First-principles data

We ran PBEsol on the (100) surface of SnSiO4 (P-42_1m) (film thickness 6.7 Å) and found that its electron affinity is 5.80 eV.
When the (11-20) surface of MgZnO2 (P3m1) (8.2 Å film) is calculated with PBEsol+D3(BJ), the electron affinity is 3.39 eV.
We ran PBE on the (11-20) surface of AlGaO3 (R3c) (film thickness 7.4 Å) and found that its electron affinity is 4.86 eV.
We ran RPBE on the (11-20) surface of wurtzite SiGe (hydrogen-terminated film, 5.9 Å thick) and found that its electron affinity is 2.74 eV.
We ran PBE+D3 on a 2D form of 4H-SnS2 (2-layer stack) and found that its electron affinity is 5.32 eV. In experiments on SnS2 (P-3m1), the electron affinity is 4.2 eV.
We ran r2SCAN+D3(BJ) on a 2D form of SiSSe (P3m1) (1-layer slab) (remark: doubtful) and found that its electron affinity is 5.22 eV.
We ran PBEsol+D3(BJ) on a sheet of In6TeSSe4 (Cm) (1 layer) (remark: doubtful) and found that its electron affinity is 4.19 eV.
When the (100) surface of rutile-type ZrO2 (P42/mnm) (9.8 Å film) is calculated with HSE06@PBE, the electron affinity is 2.90 eV. Experiment gives ZrO2 (phase not stated) an electron affinity of 2.5 eV.
When the (10-10) surface of wurtzite GaP (P63mc) (6.7 Å film) is calculated with PBE, the electron affinity is 3.77 eV. Measurements on GaP (F-43m) find an electron affinity of 3.75 eV.
We ran r2SCAN on the (001) surface of ReAgO4 (I4_1/a) (film thickness 5.7 Å) and found that its electron affinity is 5.08 eV.
We ran PBE+D3(BJ) on a 2D form of MoWS2Se2 (Pm) (1-layer slab) (remark: doubtful) and found that its electron affinity is 3.49 eV.
When the (110) surface of zinc-blende GaAs (F-43m) (film thickness 4.1 Å) is calculated with r2SCAN, the electron affinity is 3.68 eV. When the (110) surface of GaAs (F-43m) is measured, the electron affinity is 4.07 eV (single crystal, (110) face, photoelectric threshold minus gap).